DFT results

ordered Sn0.2Si0.8C (Cm), point defect B_C (site 2 of 5), 1 in 15
functional: PET-MAD-S 1.6 (machine-learned potential)
energy of substitution: 1.42 eV

cubic Y2O3, point defect Nb_Y (site 1 of 2), 1 in 16
functional: r²SCAN
energy of substitution: 4.65 eV

PtSeTe (P-3m1), sheet, 3 layers
functional: r²SCAN
calculated energy gap: 0.00 eV

ZrSeS (Imma)
functional: r2SCANh
remark: doubtful: it includes the strain energy of another functional's geometry
formation energy referenced to the Fd-3m phases of ZrS2 and ZrSe2: 1.740 meV atom⁻¹

MoCu3Te4 (P-43m), point defect P_Te, 1 in 16
functional: SG4
density of states within about 0.4 eV of the Fermi energy: 0.577 states/eV per atom

Pt4Cu3Sn (100) (I4/mmm), 6.0 Å film
functional: HSE06
remark: doubtful: it includes the strain energy of another functional's geometry
γ_surf: 1.68 J/m²

CaLaNiCu (Amm2), (010) surface, 3.9 Å film
functional: HSE06
remark: doubtful: it includes the strain energy of another functional's geometry
γ_surf: 0.82 J/m²

Fe5Zn (010) (Cmmm), 11.8 Å film
functional: PBEsol
γ_surf: 2.98 J/m²

HfRhSi, (100) film, about 13 Å thick
functional: PBEsol
calculated energy gap: 0.00 eV

CaZn2AlSi (100) (I-4m2), 6.0 Å film
functional: HSE06
remark: doubtful: it includes the strain energy of another functional's geometry
γ_surf: 0.97 J/m²

ordered Zn0.2Cd0.8Se0.4S0.6 (C2)
functional: PBEsol
optical absorption threshold at 10 per micron: 2.603 eV
reflectivity R(λ = 589 nm): 23.03 %
n(589 nm): 2.805
k at 589 nm: 0.313
n(193 nm): 1.936
k at 193 nm: 1.667

LuNiAl2 (110) (Cmcm), 11.1 Å film
functional: SevenNet-l3i5 (machine-learned potential)
γ_surf: 1.49 J/m²

Ti2MoCu (Fm-3m), point defect Mo_Ti^{0}, 32-atom cell, from the pure elements
functional: HSE06
remark: doubtful: it includes the strain energy of another functional's geometry
energy of formation: 0.82 eV

CdP2 (Pna21), Fe substituting for Cd, 25% Fe
functional: PBEsol+DMFT
highest long-lived on-site d-electron moment in the paramagnetic (PM) phase: 3.789 μ_B
max. d-shell μ_inst: 3.835 μ_B

Mg2Zn4Se3Te3 (Cm)
functional: HSE06
calculated largest eigenvalue gap in the neighborhood of the Fermi level: 2.169 eV
calculated gap between the highest occupied and lowest unoccupied levels: 2.169 eV

Hf2RhZn (110) (P4/mmm), 7.0 Å film
functional: HSE06
calculated energy gap: 0.00 eV

MgMnTeO6 (P312), point defect Mn_i^{0}, 27-atom cell
functional: PBEsol
remark: not the ground state
total spin moment per cell: 10 μ_B
maximum site-projected spin moment: 2.325 μ_B

Zn2SnS4 (P-42m)
functional: SOGGA11
reflectivity R(λ = 589 nm): 19.48 %
n(589 nm): 2.573
k at 589 nm: 0.123
n(193 nm): 2.101
k at 193 nm: 1.195

LaYO3 (P3m1), neutral O vacancy (3-fold site), 30-atom cell
functional: HSE06@PBE
calculated largest eigenvalue gap in the neighborhood of the Fermi level: 3.851 eV
calculated gap between the highest occupied and lowest unoccupied levels: 1.844 eV

SnI2 (C2/m), Te substituting for I (site 2 of 3), 1 in 18
functional: r2SCAN+rVV10
total spin moment per cell: 0.957 μ_B
maximum site-projected spin moment: 0.264 μ_B

Ti5TaIr2 (P-4m2), point defect Ru_Ir, 1 in 8
functional: HSE12
density of states within about 0.4 eV of the Fermi energy: 0.581 states/eV per atom

CdSn5Te2S4 (C2/m)
functional: PBEsol
volume per atom: 25.6 A^3/atom

Sn2Ge9Si (P3m1), point defect Sb_Ge (site 7 of 9), 1 in 36
functional: SevenNet-0 (machine-learned potential)
energy of substitution: 0.24 eV

TlCuBiCl6 (C2), point defect Cl_i^{0}, 27-atom cell
functional: HSE06
calculated largest eigenvalue gap in the neighborhood of the Fermi level: 1.858 eV
total spin moment per cell: 2 μ_B
maximum site-projected spin moment: 0.667 μ_B

Pt3In2Sb (010) (Cmcm), 7.1 Å film
functional: HSE06
density of states within about 0.2 eV of the Fermi energy: 0.253 states/eV per atom

Sr2Ag2Ga (C2/c)
functional: optB88-vdW
density of states within about 0.2 eV of the Fermi energy: 0.622 states/eV per atom

NiGa2Al (Cmcm)
functional: PET-OMat-S (machine-learned potential)
K0: 96 GPa

Zr5FePt2 (100) (Pbam), 3.6 Å film
functional: HSE06
density of states within about 0.2 eV of the Fermi energy: 0.516 states/eV per atom

Cr2Fe5 (I4/mmm), (101) surface, 8.4 Å film
functional: PBEsol
remark: doubtful
density of states within about 0.2 eV of the Fermi energy: 0.948 states/eV per atom
spin polarisation near the Fermi level: -5.67 %
maximum site-projected spin moment: 2.790 μ_B

CdBr2 (P63mc), sheet, 1 layer
functional: rVV10
me*: 0.36 m₀

Mg2ScZn (110) (P4mm), 4.4 Å film
functional: HSE06
density of states within about 0.2 eV of the Fermi energy: 0.567 states/eV per atom

WRh3 (P63/mmc), point defect Ca_Rh, 1 in 18
functional: HSE12
density of states within about 0.4 eV of the Fermi energy: 0.402 states/eV per atom